Calculated properties

Within r2SCAN with spin–orbit coupling, valence-band holes in K₂PtC₂ in P3̄m1 (remark: The undoped crystal's own electrons and holes change the coefficient by 10 μV/K or more up to 10¹⁸ per cm³ at 600 K and up to 10¹⁹ at 900 K, and the second set's often at heavier doping and lower temperature too. Those values hang on the gap, and on giving electrons and holes the same relaxation time. r2SCAN usually makes a gap too narrow. HSE06 gives these bands a gap of 1.32 eV) is found to have a Seebeck coefficient at 300 K (doping 1e+18 per cm³) of 687 μV/K, a Seebeck coefficient at 300 K (doping 1e+19 per cm³) of 489 μV/K, a Seebeck coefficient at 300 K (doping 1e+20 per cm³) of 290 μV/K and a Seebeck coefficient at 300 K (doping 1e+21 per cm³) of 85 μV/K.